First-principles data

When cubic AlTa7N8 [Fm-3m, cubic] is calculated with DFT-r2SCAN, the ρ is 14.07 g/cc, the decomposition energy (negative if stable) is 373 meV per atom, the cohesive energy E_c is 7.12 eV/atom and the Fermi-level density of states is 0.42 per eV per atom.